Computed values

Formula; Theory; Remark; Result
gas-phase ligand exchange Hf(N(CH3)2)4 + AlH(CH3)2 → HfH(N(CH3)2)3 + Al(N(CH3)2)(CH3)2; collision-limit rate theory on PBE0-D3(BJ)//ωB97X-D3(BJ); "not checked against measurements; no saddle was found, and the real rate may be far lower; the pair may be trapped as a complex"; "upper bound on log10 k_HPL at 100 °C (k in cm³/molecule/s) -10.3; upper bound on log10 k_HPL at 200 °C (k in cm³/molecule/s) -10.2; upper bound on log10 k_HPL at 300 °C (k in cm³/molecule/s) -10.1; upper bound on log10 k_HPL at 400 °C (k in cm³/molecule/s) -10.0"
the gas-phase protolysis MoH(O)2Br + H2 → MoH2(O)2 + HBr; collision-limit rate theory on ωB97M-V//ωB97X-D3(BJ); "this method missed its lab check on rates; no saddle was found, and the real rate may be far lower"; "upper bound on log10 k_HPL at 100 °C (k in cm³/molecule/s) -27.7; upper bound on log10 k_HPL at 200 °C (k in cm³/molecule/s) -23.7; upper bound on log10 k_HPL at 300 °C (k in cm³/molecule/s) -21.0; upper bound on log10 k_HPL at 400 °C (k in cm³/molecule/s) -19.2"
exchange reaction ScHBr2(g) + AlH3(g) → ScH2Br(g) + AlH2Br(g); collision-limit rate theory on PW6B95-D3(BJ)//ωB97X-D3(BJ); "not checked against measurements; no saddle was found, and the real rate may be far lower; the pair may be trapped as a complex"; "upper bound on log10 k_HPL at 100 °C (k in cm³/molecule/s) -18.4; upper bound on log10 k_HPL at 200 °C (k in cm³/molecule/s) -16.2; upper bound on log10 k_HPL at 300 °C (k in cm³/molecule/s) -14.8; upper bound on log10 k_HPL at 400 °C (k in cm³/molecule/s) -13.8"
gas-phase ligand exchange ScCp2Cl + Al(CH3)3 → Sc(CH3)Cp2 + Al(CH3)2Cl; collision-limit rate theory on ωB97M-V//ωB97X-D3(BJ); "not checked against measurements; no saddle was found, and the real rate may be far lower"; "upper bound on log10 k_HPL at 100 °C (k in cm³/molecule/s) -17.8; upper bound on log10 k_HPL at 200 °C (k in cm³/molecule/s) -15.9; upper bound on log10 k_HPL at 300 °C (k in cm³/molecule/s) -14.7; upper bound on log10 k_HPL at 400 °C (k in cm³/molecule/s) -13.8"
exchange reaction Hf(CH3)2Cl2(g) + Al(CH3)3(g) → Hf(CH3)3Cl(g) + Al(CH3)2Cl(g); collision-limit rate theory on CCSD(T)//ωB97X-D3(BJ); "not checked against measurements; no saddle was found, and the real rate may be far lower; a second search found a slower path, over a saddle"; "upper bound on log10 k_HPL at 100 °C (k in cm³/molecule/s) -13.6; upper bound on log10 k_HPL at 200 °C (k in cm³/molecule/s) -12.5; upper bound on log10 k_HPL at 300 °C (k in cm³/molecule/s) -11.8; upper bound on log10 k_HPL at 400 °C (k in cm³/molecule/s) -11.3"
gas-phase oxidative addition Ir(EtCp) + HBr → IrH(EtCp)Br; collision theory for hard spheres 5 Å across; "not checked against measurements; no saddle was found, and the real rate may be far lower; needs a change of spin, so may be far slower; may be far slower at low pressure"; "log₁₀ k∞ at 100 °C (upper limit, singlet PES, k∞ in cm³ molec⁻¹ s⁻¹) -9.6; log₁₀ k∞ at 200 °C (upper limit, singlet PES, k∞ in cm³ molec⁻¹ s⁻¹) -9.5; log₁₀ k∞ at 300 °C (upper limit, singlet PES, k∞ in cm³ molec⁻¹ s⁻¹) -9.5; log₁₀ k∞ at 400 °C (upper limit, singlet PES, k∞ in cm³ molec⁻¹ s⁻¹) -9.4"
exchange reaction Sn(C2H5)Cl(g) + Zn(C2H5)2(g) → Sn(C2H5)2(g) + Zn(C2H5)Cl(g); collision-limit rate theory on PBE0-D3(BJ)//ωB97X-D3(BJ); "not checked against measurements; no saddle was found, and the real rate may be far lower"; "upper bound on log10 k_HPL at 100 °C (k in cm³/molecule/s) -10.3; upper bound on log10 k_HPL at 200 °C (k in cm³/molecule/s) -10.3; upper bound on log10 k_HPL at 300 °C (k in cm³/molecule/s) -10.3; upper bound on log10 k_HPL at 400 °C (k in cm³/molecule/s) -10.3"
exchange reaction Ga(C2H5)F2(g) + Zn(C2H5)2(g) → Ga(C2H5)2F(g) + Zn(C2H5)F(g); collision-limit rate theory on r²SCAN-D4//ωB97X-D3(BJ); "not checked against measurements; no saddle was found, and the real rate may be far lower; the pair may be trapped as a complex"; "upper bound on log10 k_HPL at 100 °C (k in cm³/molecule/s) -9.6; upper bound on log10 k_HPL at 200 °C (k in cm³/molecule/s) -9.6; upper bound on log10 k_HPL at 300 °C (k in cm³/molecule/s) -9.6; upper bound on log10 k_HPL at 400 °C (k in cm³/molecule/s) -9.6"
exchange reaction AlHF2(g) + BH3(g) → AlH2F(g) + BH2F(g); collision-limit rate theory on ωB97M-V//ωB97X-D3(BJ); "not checked against measurements; no saddle was found, and the real rate may be far lower; the pair may be trapped as a complex"; "upper bound on log10 k_HPL at 100 °C (k in cm³/molecule/s) -13.6; upper bound on log10 k_HPL at 200 °C (k in cm³/molecule/s) -12.5; upper bound on log10 k_HPL at 300 °C (k in cm³/molecule/s) -11.8; upper bound on log10 k_HPL at 400 °C (k in cm³/molecule/s) -11.3"